Within r2SCAN, AlYO3 (P21/m) is found to have a mean distance from the Al site to its 7 nearest neighbours of 2.177 Å.